Computed values

## methylated amorphous SiO2 (a model of SiOCH), with 2.8 Si-CH3 and 1.4 OH per nm², carrying the product of O-H* + RuCp2 → O-Ru(C5H5)* + CpH, reaction Ru(C5H5)* + H2 → RuH* + CpH, 1.45 nm² cell
r2SCAN+rVV10 results
remark: not checked against measurements; a lower path may exist; a spin crossing wasn't calculated; its electronic state is in doubt; one patch of a glass that a learned potential made; the slab may have a lower form
activation energy from the adsorbed state: 1.45 eV
ΔETS (vs. separated reactants): 0.94 eV